- Pd3Se8 (R-3), substitutional copper on the palladium site, 1 out of 9: vdW-DF2 density of electronic states g(E) within roughly 0.4 eV on either side of the Fermi level 0.555 states/eV per atom
- MgSn7O8 (Amm2), sheet, 2 layers: rev-vdW-DF2 (remark: doubtful) ionisation energy 4.6 eV
- AgTlI2 (I4/mcm), (101) surface, 11.1 Å film: DFT-PBEsol γ_surf 0.1 J/m2
- Sr3GaSb3 (P21/c), substitutional cadmium on the gallium site (site 1 of 2), 1 out of 8: r²SCAN+D3(BJ)-ATM (remark: doubtful) energy of substitution 0.4 eV